DFT results

Formula  System  Functional  Remark  ¹⁷O NMR quadrupolar coupling parameter C_Q [MHz]
amorphous InGaO_x (In/Ga = 1/2)  O atom (bonded to 1 In and 2 Ga; 2.91 Å from the defect) at an O vacancy holding one H (charge +1; as H on metal; the missing O was bonded to 1 In and 2 Ga; nearest metals Ga at 1.8 Å, Ga at 1.9 Å, In at 2.1 Å, Ga at 3.0 Å and Ga at 3.3 Å)  LAK on r2SCAN geometries  such values missed their lab check; a learned potential made the glass  5.77